Computed values

Task: estimate the rev-vdW-DF2 result for HfCl4 adsorbed on bare Ag(111) (coverage 0.87 per nm², intact).
Answer: shortest bond from adsorbate Hf to surface Ag 2.87 Å